DFT results

Sn-substitutional B in freestanding ML 1T-SnS₂ | r²SCAN+rVV10+SOC (remark: one charge is never the lowest in HSE06 (negative U); such values missed their lab check) | ε(+1/0) − Ev: 1.37 eV | donor ionization energy (+1/0): 0.58 eV | (+1/0) transition level referenced to vacuum: -5.74 eV | acceptor ionization energy (0/-1): 1.17 eV | Ec − ε(0/-1): 0.79 eV | (0/-1) transition level referenced to vacuum: -5.94 eV
low-k organosilicate glass (SiCOH) with a 2:3 CH3:Si ratio (Si₂₇C₁₈O₄₅H₅₄ supercell), one Kr atom, one amorphous cell, at the diffusion path's bottleneck, nearest atom 1.54 Å from its center in the gas-free matrix, minimum penetrant–matrix distance Kr–H 2.74 Å | r²SCAN+rVV10 (remark: not checked against measurements; the glass is a bond-switching model) | permeation energy barrier ΔE_perm (top of the easiest pathway through the glass, with the free gas as zero): 0.71 eV | diffusion barrier (highest point on the lowest-barrier path through the glass, relative to the lowest-energy site): 0.86 eV | zero-point contribution to the permeation barrier: 0.01 eV
anatase TiO2 with 2 Dy for Ti and 1 O vacancy in 16 formula units, lowest arrangement found, stress-free, space group P1, the ideal anatase cell's axes a ≤ b, single domain at 0 K and fixed strain | PBEsol (remark: the same calculation in r2SCAN+rVV10 missed its lab check; the anatase cell is probably only metastable; functionals disagree on whether it's polar; the cell is polar, so this may be a frozen ferroelectric's response) | lowest principal static dielectric constant: 24.2 | middle principal value of the diagonalised static permittivity tensor: 47.8 | ε_static (largest eigenvalue): 55.2
InGaZnO₄ (amorphous, low density, 5.53 g/cm³), Ga atom (bonded to 4 O; 3.09 Å from the defect) at an O vacancy holding two H (charge 0; as two H on metals; the missing O was bonded to 3 In and 1 Ga; nearest metals Ga at 1.9 Å, In at 2.3 Å, In at 2.4 Å, In at 2.8 Å and In at 3.6 Å) | LAK on r²SCAN geometries (remark: such values missed their lab check; a learned potential made the glass; includes a lasting rearrangement of the glass) | ⁷¹Ga C_Q: 25.0 MHz
the gas-phase reaction BiMe2(NHtBu) → BiMe2 + NHtBu | PBE0-D3(BJ) | length of the Bi-N bond to the dissociating ligand before dissociation: 2.152 Å | total Wiberg-Mayer bond index to the leaving ligand: 0.85 | relaxed force constant of the cleaved bond, before cleavage: 204 N/m | net charge on the dissociating ligand in the undissociated reactant from Bader analysis: -0.48 e | electronic dissociation energy to frozen fragments: 226 kJ mol⁻¹
gas-phase reaction of Hf(OH) with a free electron to produce Hf and the OH⁻ anion | ωB97M-V//ωB97X-D3(BJ) (remark: not checked against measurements; an atom's spin-orbit lowering may be too small) | thermodynamic energy threshold E_thr at 0 K: 3.93 eV
Al5 cluster on freestanding monolayer MoS₂ with one in 16 top S atoms missing, not reacted with the substrate | r²SCAN+rVV10 (remark: this method missed its lab check; the flat form isn't level) | energy of the heaped or upright form less the flat-lying form: -0.16 eV
gas-phase reaction CH3 → CH2 + H | a collision-limit estimate on PBE0-D3(BJ) with Lindemann falloff (remark: not checked against measurements) | log10(k_max / s⁻¹) at 300 °C in 100 Pa N₂, with k_max an upper bound on the rate constant: -29.8
fragmentation of surface-bound Ti(cyclo[CCHCHCHCH]) into Ti and cyclo[CCHCHCHCH] adsorbates on aluminum-terminated Al₃Ti(110) | harmonic transition-state theory on rev-vdW-DF2 (remark: this method missed its lab check on barriers) | log10 k_fwd (s⁻¹) at 200 °C: -7.8 | log10 k_fwd (s⁻¹) at 300 °C: -4.1 | log10 k_fwd (s⁻¹) at 400 °C: -1.4 | log10 of the reverse rate coefficient in s⁻¹ per surface site at 300 °C, for unit coverages of the reacting species: 11.4
gas-phase reaction SiF3(Me-amd) → SiF2(Me-amd) + F, Me-amd: N,N'-dimethylacetamidinato | a collision-limit estimate on PBE0-D3(BJ) (remark: not checked against measurements) | log₁₀ of the upper-bound high-pressure-limit rate coefficient in s⁻¹ at 200 °C: -53.1 | log₁₀ of the upper-bound high-pressure-limit rate coefficient in s⁻¹ at 300 °C: -40.7 | log₁₀ of the upper-bound high-pressure-limit rate coefficient in s⁻¹ at 400 °C: -32.0
Ca₃Pd in Pnma, r²SCAN geometry, c < a < b setting | LAK + Boltzmann transport with a constant relaxation time (remark: the same calculation in r2SCAN missed its lab check on Hall coefficients for a constant mean free path; the mean Hall coefficient's sign depends on the scattering that is assumed) | ordinary RH (B ∥ a, B → 0, 295 K): -5.05 ×10⁻¹⁰ m³/C | 295 K ordinary Hall coeff. (low field, B along b, − for electrons, + for holes): -2.76 ×10⁻¹⁰ m³/C | low-field ordinary Hall coeff. (295 K, B ∥ c, n-type negative): -0.192 ×10⁻¹⁰ m³/C | direction-averaged ordinary low-field Hall coefficient RH at 295 K (negative for electrons): -2.67 ×10⁻¹⁰ m³/C
quartz-type germania, Ge-site vacancy (V_Ge), charge 0, atom: Ge with 4 O at 1.73 to 1.82 Å, 1.7 Å from the defect | r2SCAN | QTAIM atomic charge of Ge in the ground state: 2.48 e | Δq_Bader(Ge) relative to the pristine bulk: -0.04 e
nitrogen substituted for oxygen in a stack of orthorhombic Hf₀.₅Zr₀.₅O₂ sandwiched between tungsten (001) electrodes, interface #2, 1.8 Å from the electrode's outermost atomic layer, first shell of 1 W and 2 Zr, 7.5×10¹³/cm² | PBEsol (remark: one site in one model; the oxide holds a little charge at the Fermi level; only its sign was checked against measurements) | shift in electron barrier height (positive if the EWF increases): -0.04 eV
neutral Ca atom interacting with a neutral Pb atom in vacuum, lowest state found, impact parameter b = 0, vs. Ecm | scalar-relativistic LDA (remark: not checked against measurements) | distance of closest approach at 300 eV: 0.891 Å | distance of closest approach at 1000 eV: 0.644 Å | distance of closest approach at 3000 eV: 0.4534 Å
vdW heterojunction of 1L PtSe₂ on 1L GaSe with antiparallel AbbA-AcB stacking order, sites labeled bottom to top, uppercase for anions and lowercase for cations, strained to the same lattice parameter | LDA (remark: not checked against measurements) | energy difference from the AbbA BaC stacking order: 68.66 meV per unit cell | interlayer separation measured between the facing planes of atoms: 3.733 Å | dipole potential step (upper vacuum relative to lower vacuum): -93.7 mV
reaction Ti(N(CH3)2)2(C2H4)Cl* → Ti(N(CH3)2)2Cl* + C2H4* on Al-terminated γ-TiAl(110) | harmonic transition-state theory on rev-vdW-DF2 (remark: this method missed its lab check on barriers; the program warned about an electronic state) | log10 k_fwd (s⁻¹) at 200 °C: 7.9 | log10 k_fwd (s⁻¹) at 300 °C: 9.0 | log10 k_fwd (s⁻¹) at 400 °C: 9.7 | log10 of the reverse rate coefficient in s⁻¹ per surface site at 300 °C, for unit coverages of the reacting species: 7.6
ruthenium aluminide in Pm-3m, Ru-site Ar (Ar_Ru) | LAK + defect scattering theory (remark: not checked against measurements) | Δρ0/c in the dilute limit: 12.7 μΩ cm per at.%
NbAs in I41md, free-standing 1.18 nm thick (001) film, 8 atomic layers, unlike faces with the top one Nb-terminated, with 8.3 O atoms/nm² adsorbed in an ordered layer on the top face | RPBE on rescaled r²SCAN geometries | DOS at EF per conductor atom: 0.314 states/(eV atom)
Cu (111), bare, reaction SiMe3(NMe2) → SiMe3* + NMe2* (SiMe3(NMe2) = (dimethylamino)trimethylsilane), A = 0.88 nm², P = 10 Pa | transition-state theory on r²SCAN+rVV10 (remark: this method missed its lab check on sticking probabilities; the product can fall back, so it assumes a further step that takes 1 s; with estimated vibrations) | log10(r_net / s⁻¹) per site at 150 °C, competing reactions neglected: -10.8 | log10(r_net / s⁻¹) per site at 250 °C, competing reactions neglected: -9.1 | log10(r_net / s⁻¹) per site at 350 °C, competing reactions neglected: -9.4 | log10(r_net / s⁻¹) per site at 450 °C, competing reactions neglected: -9.9
SiBr₂ + I⁺ + 2e⁻ channel in the electron ionization of gas-phase SiBr₂I | B2GP-PLYP-D3(BJ)//ωB97X-D3(BJ) (remark: not checked against measurements) | thermodynamic energy threshold E_thr at 0 K: 11.77 eV
ordered Mg₀.₁₂₅Zn₀.₈₇₅Se in F-43m, Mg-site Ti (Ti_Mg), alloy with an ordered atomic arrangement | DD-RSH-CAM (remark: this method missed its lab check on levels) | 300 K emission peak width (FWHM) for capture of a VBM hole by the 0 charge state: 0.36 eV
Ta at the coincidence boundary between Ru (0001) and trigonal α-quartz SiO₂ (0001) terminated by O, 1 solute per 0.82 nm², 13:4 surface unit cell match, twist angle 13.9°, SiO₂ strain -0.9% and -0.9% | r2SCAN (remark: this method missed its lab check; an idealized interface, with no sites tried inside the SiO2; a lower, rearranged form isn't counted; the fracture surfaces are metastable; the bare oxygen-rich face may have a lower form) | Rice-Wang ΔW_sep per solute, solute retained on the cleaved Ru surface (< 0 embrittling): 1.77 eV | segregation-induced change in ideal work of fracture per unit area, solute ending up on the Ru fracture surface: 0.34 J/m²
an O vacancy with added 2 F near the interface of amorphous SiO2 on amorphous InGaZnO4 (model 2), 3.2 Å into the amorphous InGaZnO4 from interface 1 | HISS (remark: one site in one model; a nearby site is lower; a lower state of another sort isn't counted; a lower structure may be missing; includes a wider rearrangement of the stack; not checked against measurements) | E_bind(2 F) referenced to free atoms, positive for binding, at EF = EV of a-InGaZnO₄: 4.39 eV | binding energy of 2 F relative to free atoms (positive = bound), with the Fermi level at midgap of amorphous InGaZnO₄: 7.95 eV
gaseous IrO(OH)2, name: dihydroxooxoiridium | CCSD(T)//ωB97X-D3(BJ) (remark: not checked against measurements) | vertical IE: 9.30 eV | IP_ad: 9.17 eV | vertical electron affinity: 1.41 eV